Computed values

Q: What does DFT-r2SCAN give for Be2CuP2N5 in C2?
A: The mass density is 4.16 g cm⁻³, the energy above the lowest-energy combination of other phases is 139 meV per atom and the cohesion energy is 4.95 eV atom⁻¹.

Task: estimate the r2SCAN+rVV10 result for Au2SO3Se3 in Pmma.
Answer: mass density 5.82 g cm⁻³, energy above the lowest-energy combination of other phases 135 meV per atom, cohesion energy 3.46 eV atom⁻¹ and density of states at the Fermi energy 0.29 per eV per atom

Task: estimate the r2SCAN+U result for the nickel iron fluoride Ni2FeF7 in P-1.
Answer: mass density 4.40 g cm⁻³ and energy above the lowest-energy combination of other phases 14 meV per atom

Task: estimate the DFT-r2SCAN result for intermetallic ScGa in Cmcm.
Answer: mass density 4.78 g cm⁻³, energy above the lowest-energy combination of other phases -35 meV per atom, cohesion energy 4.12 eV atom⁻¹ and density of states at the Fermi energy 0.65 per eV per atom

Task: estimate the r2SCAN+rVV10 result for NiBSb2 in I4/mmm.
Answer: mass density 7.01 g cm⁻³, energy above the lowest-energy combination of other phases 266 meV per atom, cohesion energy 4.09 eV atom⁻¹ and density of states at the Fermi energy 0.34 per eV per atom

Task: estimate the DFT-r2SCAN result for intermetallic Ti3Nb2Mn6Sn in P-3m1.
Answer: mass density 6.90 g cm⁻³, cohesion energy 4.22 eV atom⁻¹ and density of states at the Fermi energy 0.78 per eV per atom

Q: What does DFT-r2SCAN give for the barium tungsten indium phosphide Ba3WInP4 in C2/c?
A: The mass density is 5.15 g cm⁻³, the energy above the lowest-energy combination of other phases is 52 meV per atom, the cohesion energy is 4.27 eV atom⁻¹ and the density of states at the Fermi energy is 0.05 per eV per atom.

Task: estimate the r2SCAN+rVV10 result for the scandium tin nitride Sc2Sn3N4 in R3m.
Answer: mass density 6.28 g cm⁻³, energy above the lowest-energy combination of other phases 80 meV per atom, cohesion energy 5.16 eV atom⁻¹ and density of states at the Fermi energy 0.13 per eV per atom